Calculated properties

[BEEF-vdW] tetragonal CGe2 in P42/ncm: ρ_calc = 5.26 g/cm3
[r2SCAN] AlB2-type B2Nb in P6/mmm: ρ_calc = 6.87 g/cm3, energy relative to the most stable decomposition products = -72 meV per atom, total density of states (TDOS) at EF = 0.33 per eV per atom; vs lab value: density = 6.8 g/cm³ (hexagonal, 298 K)
[optB86b-vdW] rhombohedral S2Sn3Ta in R3m: ρ_calc = 7.22 g/cm3, total density of states (TDOS) at EF = 0.38 per eV per atom
[r2SCAN] tetragonal AuLaSb2 in P4/nmm: ρ_calc = 9.07 g/cm3, energy relative to the most stable decomposition products = 39 meV per atom, cohesive energy (E_coh) = 3.98 eV atom⁻¹, total density of states (TDOS) at EF = 0.24 per eV per atom
[r2SCAN] CaZnNF in P4/nmm: ρ_calc = 4.53 g/cm3, energy relative to the most stable decomposition products = 177 meV per atom, cohesive energy (E_coh) = 4.06 eV atom⁻¹
[r2SCAN] rhombohedral Lu4SSe3 in R-3m: ρ_calc = 9.38 g/cm3, cohesive energy (E_coh) = 5.33 eV atom⁻¹, total density of states (TDOS) at EF = 0.339 per eV per atom
[rev-vdW-DF2] FeOCl-type ClNZr: ρ_calc = 3.93 g/cm3, energy relative to the most stable decomposition products = 56 meV per atom
[r2SCAN+rVV10] rhombohedral Au3CuS2 in R-3m: ρ_calc = 8.67 g/cm3, energy relative to the most stable decomposition products = 76 meV per atom, cohesive energy (E_coh) = 3.67 eV atom⁻¹
[r2SCAN] tetragonal GeK3NiSr in P4/nmm: ρ_calc = 2.00 g/cm3, energy relative to the most stable decomposition products = 54 meV per atom, cohesive energy (E_coh) = 2.37 eV atom⁻¹, total density of states (TDOS) at EF = 0.65 per eV per atom
[r2SCAN+rVV10] tetragonal Br2Cl2Cs2Sn in I4/mmm: ρ_calc = 3.77 g/cm3, energy relative to the most stable decomposition products = 7 meV per atom, cohesive energy (E_coh) = 3.24 eV atom⁻¹
[r2SCAN+rVV10] NaAlGeO4 in P63: ρ_calc = 3.39 g/cm3, energy relative to the most stable decomposition products = 28 meV per atom, cohesive energy (E_coh) = 5.35 eV atom⁻¹
[r2SCAN] tetragonal Hg3Mg4P2 in I4/mmm: ρ_calc = 6.56 g/cm3, energy relative to the most stable decomposition products = 263 meV per atom, cohesive energy (E_coh) = 1.91 eV atom⁻¹, total density of states (TDOS) at EF = 0.43 per eV per atom